compound; space group; functional; calculated bandgap [eV]
Ca2PtNiO6; R-3, #148; PBEsol; 0.18